Simulation summary

Compound; Symmetry; Functional; Remark; Harmonic mean of the directional hole effective masses [m_0]
orthorhombic BiPb₂NbO₆; Pmm2; MS2; doubtful; 1.534